an O vacancy near the interface of SiO2 on the polar faces of 4H-SiC, 5.6 Å into the amorphous SiO2 from interface 2, the C face, (000-1), of 4H-SiC against SiO2, total charge 0, reaction: Si-Si + H2 → Si-H + H-Si; r²SCAN+rVV10 + transition-state theory with a kT/h prefactor (remark: one path at one site in one model; not checked against measurements); log10(k_forward [s⁻¹]), ZPE included, at 125 °C: -19.0; log10(k_forward [s⁻¹]), ZPE included, at 400 °C: -5.7; log10 of the reverse-reaction rate per second with zero-point vibrational energy correction, 125 °C: -22.4; log10 of the reverse-reaction rate per second with zero-point vibrational energy correction, 400 °C: -7.7
the reaction Pt(MeCp)* + O* → Pt(cyclo[C(CH2)CHCHCHCH])* + OH* on Pt(111); rev-vdW-DF2 (remark: the barrier may be too low, as DFT didn't follow the whole path); r(C···H) of the scissile bond in the transition structure: 1.49 Å; H-O bond length in the transition state (forming bond): 1.13 Å; imaginary frequency of the transition state (magnitude, rigid slab): 781 cm-1; total net Bader charge of the adsorbed species in the TS geometry: -0.16 e; ZPE(TS) − ZPE(reactant state): -0.14 eV
rock-salt MgO with 8 Be for Mg in 16 formula units, lowest arrangement found, stress-free, space group I41/a, pseudocubic axes a ≤ b ≤ c, single domain at 0 K and fixed strain; r²SCAN+rVV10 with PBEsol's Born charges and ε∞ (remark: not checked against measurements; the rock-salt cell is probably only metastable; the rock-salt cell is far from its ideal form; r2SCAN+rVV10 misses the rise in permittivity seen in real (Be,Mg)O films); ΔD/(ε_0 ΔE) along c between E = ±1 MV/cm: 8.63; induced polarization ΔP_c (E ∥ c, 1 MV/cm): 0.68 μC/cm2; stored energy density U under an electric field of 1 MV/cm along c: 0.34 J/cm³
amorphous mixed oxide of indium, gallium and zinc in the atomic proportions 1:4:1, Ga atom (bonded to 4 O; 3.76 Å from the defect) at interstitial H (charge +1; as a hydroxyl; nearest metals Zn at 2.5 Å, Ga at 2.6 Å, In at 2.6 Å, Ga at 2.8 Å and Ga at 2.8 Å); DFT-r2SCAN (remark: such values missed their lab check; a learned potential made the glass; includes a lasting rearrangement of the glass); NQCC C_Q for Ga-71: 23.3 MHz; EFG asymmetry parameter η: 0.15
an adlayer of atomic O on Al-terminated NiAl(100), 1.0 nm² cell; rev-vdW-DF2 (remark: not checked against measurements; the surface itself rearranges; may be far too high, as forms that rebuild the surface were set aside); mean formation energy per adsorbate at 8.0 per nm², against O2(g): -4.63 eV
ZnF2(110) with an extra ZnF2 formula unit, reaction ZnBr* + F* + SiBr4(g) → ZnBr2* + SiFBr3(g) at the added Zn atom (originally bonded to 5 F), surface area of 1.65 nm² per cell; rev-vdW-DF2//r²SCAN+rVV10 (remark: not checked against measurements); reaction energy of the ligand's uptake: -0.93 eV
Si–Ge bond cleavage in SiH2(GeH3)-GeH3 (a cluster model of SiGe) by F⁻ in aqueous solution, 4 additional explicit water molecules, 1 M etchant, associative mechanism; B3LYP-D4/C-PCM (remark: this method missed its lab check; ωB97M-V's barriers for Ge and SiGe are far above those from measured etch rates); free energy difference at 25 °C between the two points that fix the ωB97M-V barrier (upper minus lower): 97.0 kJ mol⁻¹
Hf at the Ru(0001)/β-Si3N4(0001) coincidence interface, solute at the most open of the Ru sites, 1.58 nm² of interface per solute, matching 25:3 surface unit cells, rotated 30°, Si3N4 at 2.6% and 2.6% strain; DFT-r2SCAN (remark: not checked against measurements; an idealized interface, with no sites tried inside the Si3N4); E_seg relative to a substitutional site in bulk Ru (negative if bound): -1.70 eV
amorphous gallium zinc oxide with an atomic Ga:Zn ratio of 2:1, O atom (bonded to 2 Ga and 1 Zn; 3.46 Å from the defect) at an O vacancy with one H 3.4 Å away (charge +1; as H on metal; the missing O was bonded to 2 Ga and 1 Zn; the metals nearest to the vacant site are Ga at 1.7 Å, Ga at 2.0 Å, Zn at 2.1 Å, Ga at 3.3 Å and Zn at 3.4 Å); DFT-r2SCAN (remark: not checked against measurements; a learned potential made the glass; without the cell's charged background, about 0.2 eV higher per unit of positive charge; with the core hole its sign may differ); O 1s BE shift (initial state only) vs. mean O BE of the defect-free film: 0.14 eV; O 1s BE shift (initial state only, same atom, defective minus pristine): -0.13 eV
insertion IrH(PF3)4(g) + SiH2(g) → Ir(SiH3)(PF3)4(g); PBE0-D3(BJ) on a saddle from the learned potential OrbMol-v2 (remark: not checked against measurements; DFT didn't confirm this saddle); relative electronic energy ΔE of the singlet TS (separated reactants as zero): 17.8 kJ mol⁻¹
Si dangling bond (backed by two Si and one Ge) with added F near the interface of HfO2/SiO2 on Si0.5Ge0.5(001) strained to Si, in Si0.5Ge0.5, 0.6 Å from interface 4 (lower (001) face of Si0.5Ge0.5, against SiO2); DFT-HSE06 (remark: one site in one model; the site was built around H, so may be tight; a lower structure may be missing; not checked against measurements); binding energy of F relative to an interstitial F 6.6 Å into the Si0.5Ge0.5, E_F at the VBM of Si0.5Ge0.5 (positive = bound): 2.46 eV; fluorine binding energy (> 0 if bound) relative to the interstitial 6.6 Å within Si0.5Ge0.5, E_F at mid-gap of Si0.5Ge0.5: 2.69 eV; binding energy (bound if positive) versus interstitial F at a depth of 6.6 Å in Si0.5Ge0.5, Fermi energy at the CBM of Si0.5Ge0.5: 1.95 eV
N2OSi2, lattice N atom given an initial recoil energy, sinoite structure, c < b < a, PKA bonded to 3 Si, 200-atom supercell, 0 K, recoil along [0.24 -0.08 -1], 35° from the direction to a bonded neighbor, impact parameter 1.0 Å with the Si atom 1.4 Å ahead, single trajectory, PKA energy 20.6 eV; DFT-r2SCAN (remark: not checked against measurements); maximum potential energy along the trajectory relative to the perfect crystal: 17.17 eV